Computed values

W2SeS3 (space group Pm), neutral W vacancy, site 1b at 0.49 0.5 1.0, W-rich | r2SCAN+rVV10 | formation energy: 6.37 eV